First-principles data

[HSE06] Br12Ir2MnTi [C2] (remark: doubtful: it includes the strain energy of another functional's geometry): energy relative to the composition-weighted average of TiIrBr6 and MnIrBr6 in their C2/c forms = -50.02 meV/atom